Simulation summary

With HSE06 hybrid DFT, we obtain for Cu4Sr3BaO6 (P1, no. 1) a mean distance from Sr to its 3 nearest neighbours of 2.428 Å.
With PBEsol+DMFT, we obtain for Co2Hf5Sb (Fmmm, no. 69) a largest lasting moment of a d shell in the paramagnet of 0.105 μB and a largest instantaneous moment of a d shell of 1.456 μB.